Calculated properties

Within DFT-r2SCAN, AgInTeSe (space group Pmm2) is found to have a shear modulus (VRH average) of 13.57 GPa, a VRH Young's modulus of 37.08 GPa, a mixing enthalpy with respect to P-4m2 AgInTe2 and P-4m2 AgInSe2 of 13.88 meV/atom, a Poisson's ratio (Voigt–Reuss–Hill average) of 0.366, a polycrystalline longitudinal sound velocity of 3.337 km s⁻¹ and a polycrystalline transverse sound velocity of 1.536 km s⁻¹. Within SevenNet-0 (machine-learned potential), the Ti-Fe-Co-Ga compound Ti4Fe5CoGa2 (space group Amm2) is found to have a shear modulus (VRH average) of 47.36 GPa, a VRH Young's modulus of 128.6 GPa, a maximum phonon frequency at Γ (simulation cell) of 335.1 cm^-1, a mixing enthalpy with respect to P63/mmc Ti2Fe3Ga and P63/mmc Ti2Co3Ga of -3.388 meV/atom, a Poisson's ratio (Voigt–Reuss–Hill average) of 0.358 and a polycrystalline longitudinal sound velocity of 5.517 km s⁻¹. Within PET-OMat-S+D3(BJ) (machine-learned potential), AlIn3N4 (space group P-43m) is found to have a shear modulus (VRH average) of 69.29 GPa, a VRH Young's modulus of 178.8 GPa, a mixing enthalpy with respect to F-43m AlN and F-43m InN of 35.20 meV/atom, a Poisson's ratio (Voigt–Reuss–Hill average) of 0.290, a H_V (empirical estimate) of 10.46 GPa and a polycrystalline longitudinal sound velocity of 6.129 km s⁻¹. tungsten carbide (W6C5) (space group C2/m) was studied in MACE-MPA-0 (machine-learned potential), where its shear modulus (VRH average) equals 97.04 GPa, its VRH Young's modulus equals 247.8 GPa, its Poisson's ratio (Voigt–Reuss–Hill average) equals 0.277, its polycrystalline longitudinal sound velocity equals 4.483 km s⁻¹, its polycrystalline transverse sound velocity equals 2.491 km s⁻¹ and its Debye temperature from elastic wave velocities equals 368.9 K. Within SevenNet-l3i5 (machine-learned potential), PbMg2S3O12 (space group P63/m) is found to have a shear modulus (VRH average) of 28.07 GPa, a VRH Young's modulus of 68.72 GPa, an elastic modulus C11 of 66.90 GPa, an elastic modulus C12 of 9.19 GPa, an elastic modulus C13 of 32.67 GPa and an elastic modulus C33 of 124.1 GPa. Within PET-OMAD-S (machine-learned potential), lithium gallium sulfide (LiGaS2) (space group P-3m1) is found to have a shear modulus (VRH average) of 36.78 GPa, a VRH Young's modulus of 93.07 GPa, an elastic modulus C11 of 137.0 GPa, an elastic modulus C12 of 53.63 GPa, an elastic modulus C13 of 19.64 GPa and an elastic modulus C33 of 137.5 GPa. Within MACE-MPA-0 (machine-learned potential), AgTe2Se (space group I4/mmm) is found to have a shear modulus (VRH average) of 19.71 GPa, a VRH Young's modulus of 52.29 GPa, a maximum phonon frequency at Γ (simulation cell) of 107.6 cm^-1, a Poisson's ratio (Voigt–Reuss–Hill average) of 0.326, a polycrystalline longitudinal sound velocity of 3.317 km s⁻¹ and a polycrystalline transverse sound velocity of 1.684 km s⁻¹. Within PET-OMAD-S (machine-learned potential), In2GaAl2AsSb4 (space group C2) is found to have a shear modulus (VRH average) of 24.29 GPa, a VRH Young's modulus of 62.50 GPa, a maximum phonon frequency at Γ (simulation cell) of 322.1 cm^-1, a mixing enthalpy with respect to Imm2 Ga3Al2AsSb4 and Imm2 In3Al2AsSb4 of 3.090 meV/atom, a Poisson's ratio (Voigt–Reuss–Hill average) of 0.286 and a H_V (empirical estimate) of 3.669 GPa. Within SevenNet-0+D3(BJ) (machine-learned potential), hafnium zirconium titanium chloride (Hf2ZrTiCl16) (space group P1) is found to have a shear modulus (VRH average) of 6.68 GPa, a VRH Young's modulus of 16.99 GPa, a maximum phonon frequency at Γ (simulation cell) of 392.0 cm^-1, a mixing enthalpy with respect to P-1 HfZrCl8 and P-1 HfTiCl8 of -0.284 meV/atom and a Poisson's ratio (Voigt–Reuss–Hill average) of 0.271. Measurements on CdSe (F-43m) find a Young's modulus of 53 GPa (film, on GaSb (211)B substrate, nanoindentation). Measurements on CdSe (P63mc) find a shear modulus of 15.3 GPa and a Poisson's ratio of 0.37. zinc-blende CdSe (space group F-43m) was studied in MACE-MPA-0 (machine-learned potential), where its shear modulus (VRH average) equals 12.49 GPa, its VRH Young's modulus equals 33.83 GPa, its elastic modulus C11 equals 47.66 GPa, its elastic modulus C12 equals 34.29 GPa, its elastic modulus C44 equals 18.95 GPa and its Poisson's ratio (Voigt–Reuss–Hill average) equals 0.354. YTaBr5Cl3 (space group P1) was studied in PET-OMat-S+D3(BJ) (machine-learned potential), where its shear modulus (VRH average) equals 4.73 GPa, its VRH Young's modulus equals 12.39 GPa, its maximum phonon frequency at Γ (simulation cell) equals 393.2 cm^-1, its mixing enthalpy with respect to P2 YTaCl8 and P2 YTaBr8 equals 3.845 meV/atom and its Poisson's ratio (Voigt–Reuss–Hill average) equals 0.311. ZnSc2O4 spinel was studied in MACE-MPA-0+D3(BJ) (machine-learned potential), where its shear modulus (VRH average) equals 71.89 GPa, its VRH Young's modulus equals 188.9 GPa, its elastic modulus C11 equals 237.9 GPa, its elastic modulus C12 equals 135.2 GPa, its elastic modulus C44 equals 90.05 GPa and its maximum phonon frequency at Γ (simulation cell) equals 618.8 cm^-1. Within MACE-MPA-0 (machine-learned potential), the Au-Ag-Sn compound Au2AgSn3 (space group P-6m2) is found to have a shear modulus (VRH average) of 12.51 GPa, a VRH Young's modulus of 35.20 GPa, an elastic modulus C11 of 77.08 GPa, an elastic modulus C12 of 64.46 GPa, an elastic modulus C13 of 46.01 GPa and an elastic modulus C33 of 101.5 GPa. HfZrN2 (space group P-6m2) was studied in PET-OMat-S (machine-learned potential), where its shear modulus (VRH average) equals 140.7 GPa, its VRH Young's modulus equals 352.4 GPa, its elastic modulus C11 equals 450.6 GPa, its elastic modulus C12 equals 143.1 GPa, its elastic modulus C13 equals 117.2 GPa and its elastic modulus C33 equals 479.5 GPa. Within DFT-r2SCAN, chalcopyrite AgAlTe2 is found to have a shear modulus (VRH average) of 17.79 GPa, a VRH Young's modulus of 47.44 GPa, an elastic modulus C11 of 63.63 GPa, an elastic modulus C12 of 38.57 GPa, an elastic modulus C13 of 40.52 GPa and an elastic modulus C33 of 60.10 GPa. zirconium titanium silicide (ZrTiSi2) (space group Pm) was studied in MACE-MPA-0 (machine-learned potential), where its shear modulus (VRH average) equals 93.28 GPa, its VRH Young's modulus equals 230.8 GPa and its Poisson's ratio (Voigt–Reuss–Hill average) equals 0.237.